According to r2SCAN0, YAl₃Si₂O₁₀ (space group Pnn2, No. 34) has a theoretical band gap of 7.55 eV. According to MN12-SX, MgCd₂S₂Se (space group Imm2, No. 44) (P = 2 GPa) has a theoretical band gap of 2.42 eV. At the HSE06 level, Rb2MgCdAs2 (space group P-4m2) shows a theoretical band gap of 1.16 eV. According to r2SCAN, Ag₃As₁₁ (space group Cm, No. 8) has a theoretical band gap of 0.49 eV. At the HISS level, Cl (space group I4/m, No. 87) shows a theoretical band gap of 5.00 eV. At the HSE06 level, In₃SbSe₂ (space group I4/mmm, No. 139) ([110] axis strained uniaxially by +2.4%) shows a theoretical band gap of 0.00 eV. According to PBEsol, omega-phase Nb ([11̄00] axis strained uniaxially by +3%) has a theoretical band gap of 0.00 eV. When unstrained Nb (Im-3m) is measured, the band gap is 0 eV (a metal, no gap). At the HSE06 level, ordered TiPtSn₀.₅Si₀.₅ (space group R3m, No. 160) shows a theoretical band gap of 1.37 eV.